Simulation summary

PET-OMat-S (machine-learned potential) run on Ta3Co6AsP5 [C2/m], close pair finished: interaction energy of the pair (negative for attraction) = -0.032 eV
PBEsol run on Ni2CoMo2Si4 [Imm2] finished: density of states within about 0.4 eV of the Fermi level = 0.529 states/eV per atom, shear modulus (Hill average) = 68.75 GPa, Young's modulus (Hill average) = 184.2 GPa, highest zone-centre vibration of the computed cell = 388.6 cm⁻¹, Poisson's ratio (Hill average) = 0.340, longitudinal speed of sound in a polycrystal = 6.617 km/s
HSE06 run on (100)-oriented RhFeBaP2 surface [I-4m2], 5.8 Å film finished: computed band gap = 0.00 eV
r²SCAN run on Al2Ti8C3N3 [P-3m1], Ga_{Al}, 12.5% Ga finished: density of states within about 0.4 eV of the Fermi level = 0.312 states/eV per atom
mBEEF run on AlCrTa6C4 [P-6m2], Al_{Ta}[0] (site 1 of 3), 48-atom cell, from the pure elements (remark: doubtful: it includes the strain energy of another functional's geometry) finished: formation energy = 1.81 eV
r²SCAN run on Sn3Ge3Si2 [Pm] finished: density of states within about 0.4 eV of the Fermi level = 0.044 states/eV per atom
r2SCAN+rVV10 run on gamma′-AlNi3 [Pm-3m], Rh_{Al}, 1 in 8 finished: substitution energy = 2.14 eV
r²SCAN run on Mg5Rh4Ga2 [P-1], (001) surface, 22.4 Å film finished: mean distance to the nearest neighbour = 2.553 Å, distance between the film's outermost nuclei = 21.11 Å, shortest distance between two atoms = 2.387 Å
r²SCAN run on SnCs3PSe7 [P-1], V_{Se}[0] (site 4 of 7), 24-atom cell, from the pure elements (remark: doubtful: it includes the strain energy of another functional's geometry) finished: formation energy = 0.76 eV
HSEsol run on Y2Cu3Zn4Al [P-4m2], Pb substituting for Al, 1 in 4 finished: density of states within about 0.4 eV of the Fermi level = 0.437 states/eV per atom
HSE12s+SOC run on (110)-oriented AlIr2W surface [P4/mmm], 8.0 Å film finished: density of states within about 0.2 eV of the Fermi level = 0.480 states/eV per atom
optB88-vdW run on SnGeIn4Te8 [C2/m], ultrathin sheet, 2 layers (remark: doubtful: the gap is so narrow that the bands may be crossed or inverted) finished: computed band gap = 0.09 eV
r2SCAN+D3(BJ)-ATM run on V2O5 [Cc], H_{i}[0], 28-atom cell, V-rich finished: formation energy = -0.84 eV
PBEsol run on A15 V3Au [Pm-3n], Cr substituting for V, 1 in 24 (remark: doubtful) finished: net spin moment of the cell = 4.888 μB
PBEsol run on HoAsO4 [I41/amd], (110) surface, 10.0 Å film finished: largest spin moment on one atom = 3.885 μB
PET-OMAD-S (machine-learned potential) run on (010)-oriented MgCaSrP2 surface [Cmc21], 8.2 Å film finished: surface energy = 0.83 J/m2
r²SCAN run on Mo2RuNiSi2 [R3m] finished: density of states within about 0.4 eV of the Fermi level = 0.614 states/eV per atom, spin polarisation near the Fermi level = 42.81 %, largest spin moment on one atom = 1.028 μB
PBEsol run on Sn4Cu3MgCa2 [C222], Ni_{Cu} (8-fold site), 1 in 9 finished: density of states within about 0.4 eV of the Fermi level = 0.383 states/eV per atom
SCAN+rVV10 run on (10-10)-oriented Ag6CaSr2 surface [P6/mmm], 14.1 Å film finished: computed band gap = 0.00 eV
r2SCAN+rVV10 run on Ge2Te3 [R-3m], sheet, 2 layers finished: density of states within about 0.2 eV of the Fermi level = 0.553 states/eV per atom
PET-OMat-S (machine-learned potential) run on Pd2Co3Fe [P3m1] (remark: without LO-TO splitting) finished: highest zone-center phonon = 285 cm-1
optB88-vdW run on NbZr4HfN6 [P3m1], Se_{N} (site 6 of 6), 1 in 18 finished: density of states within about 0.4 eV of the Fermi level = 0.339 states/eV per atom
HSE06 run on ZrY5N6 [C2/m], O_{N} (site 1 of 2), 1 in 18 finished: density of states within about 0.4 eV of the Fermi level = 0.135 states/eV per atom
HSE06 run on Ga2Al5P4As3 [R3m], neutral Al-on-As antisite (site 1 of 3), 42-atom cell finished: computed widest gap near the Fermi level = 0.407 eV, computed gap between filled and empty levels = 0.000 eV
HSE06 run on (010)-oriented BiYO4 surface [C2/c], 5.5 Å film finished: ionization potential = 8.01 eV
r2SCAN+SOC run on (11-20)-oriented PtIrBa6 surface [R-3], 7.6 Å film finished: density of states within about 0.2 eV of the Fermi level = 1.000 states/eV per atom
rev-vdW-DF2 run on ZrSeHI [R3m] finished: computed band gap = 1.47 eV
RS-DDH run on GaInSe3 [C2/m], Ga_{In}[0], 30-atom cell finished: computed widest gap near the Fermi level = 1.479 eV, computed gap between filled and empty levels = 1.479 eV
r²SCAN run on PtBr2I2 [P-1], I_{Br}[0] (site 1 of 2), 30-atom cell, from the pure elements (remark: doubtful: it includes the strain energy of another functional's geometry) finished: formation energy = 0.29 eV
PBEsol run on YSI, Cl_{S} in a sheet, 1 in 12 finished: substitution energy = 0.78 eV
TM run on Pt6LaGe3Si [P-6m2] finished: density of states within about 0.4 eV of the Fermi level = 0.406 states/eV per atom
HSE06 run on CdMg2CaTeSe3 [Immm] (remark: doubtful: the cell and its end members may not have kept one structure) finished: energy of mixing from CaMg2CdSe4 and CaMg2CdTe4 in the I4/mmm structure = 37.40 meV/atom